| Crystal | Space group | Case | Method | (10-10) out-of-plane strain [%] |
|---|---|---|---|---|
| KNdO₂ | R-3m, rhombohedral | +1.5% equibiaxial strain in (10-10) | PBEsol | -0.773 |
| Mg₂Cu₃SbO₆ | R-3c, rhombohedral | -2.4% equibiaxial strain in (10-10) | r²SCAN | 1.965 |
| Sc₃S₂ | R-3m, rhombohedral | -3% equibiaxial strain in (10-10) | r²SCAN | 2.215 |